[a collision-limit estimate on PBE0-D3(BJ)] gas-phase reaction Zr(OMe)4(OH2) → Zr(OMe)4 + H2O (remark: not checked against measurements): log10 of an upper bound on the high-pressure rate constant in s⁻¹ (200 °C) = 12.7